gaseous Al(C5Me5)Me2, name: dimethyl(pentamethylcyclopentadienyl)aluminium / ωB97M-V//ωB97X-D3(BJ) (remark: the ion is at best metastable) / root-mean-square radius of the extra electron's orbital in the rearranged anion: 2.5 Å